Computed values

formula & symmetry & theory & energy of formation [eV per atom] \\
\hline
triclinic Sc$_{2}$Fe & No. 2 & DFT-r2SCAN & 0.03 \\
monoclinic GaSeBr$_{7}$ & No. 7 & r²SCAN+rVV10 & -0.51 \\
tetragonal SrYAu & No. 129 & DFT-r2SCAN & -0.58 \\
orthorhombic Y$_{2}$CoGe & No. 38 & DFT-r2SCAN & -0.55 \\
hcp rhenium & No. 194 & DFT-r2SCAN & 0.00 \\
Ni3Zn2Al8 & Cmmm & DFT-r2SCAN & -0.32 \\
LuOI & P4/nmm & r²SCAN+rVV10 & -2.95 \\
Zr2CBi & R3m & DFT-r2SCAN & -0.74 \\
RbPbInBr6 & P-31c & r²SCAN+rVV10 & -1.22 \\
tetragonal Ca$_{2}$Rh$_{5}$Ga$_{2}$Ge & No. 127 & DFT-r2SCAN & -0.65 \\
orthorhombic Sc$_{4}$PN$_{2}$ & No. 63 & DFT-r2SCAN & -1.69 \\
monoclinic TlYSi$_{2}$O$_{6}$ & No. 15 & DFT-r2SCAN & -2.92 \\
triclinic CaFe$_{4}$(PO$_{4}$)$_{4}$ & No. 1 & r²SCAN+U & -2.30 \\
triclinic C$_{8}$H$_{17}$NO$_{8}$ & No. 2 & r²SCAN+rVV10 & -0.62 \\
monoclinic Y$_{2}$Sc & No. 8 & DFT-r2SCAN & 0.04 \\
PrNi2Sn2 & I4/mmm & DFT-r2SCAN & -0.50 \\
orthorhombic Ca$_{2}$Ni$_{3}$Sn$_{2}$ & No. 51 & DFT-r2SCAN & -0.40 \\
Li3TbBi2 & P-3m1 & DFT-r2SCAN & -0.81 \\
Na3CeY2Se6 & C2/m & r²SCAN+rVV10 & -1.98 \\
Li2NiMn(PO4)2 & P21/m & r²SCAN+U & -2.39 \\
AgSn5 & Cmmm & DFT-r2SCAN & 0.24 \\
monoclinic CoNpI$_{6}$ & No. 12 & r²SCAN+U+rVV10 & -0.79 \\
rhombohedral titanium(IV) selenide (TiSe$_{2}$) & No. 166 & r²SCAN+rVV10 & -1.29 \\
hexagonal Sc$_{3}$RuPt$_{2}$Ga$_{3}$ & No. 189 & DFT-r2SCAN & -1.00 \\